MgC2 (C2/c)
functional: DFT-PBEsol
mean bond length between the Mg site and its 10 nearest neighbours: 2.551 Å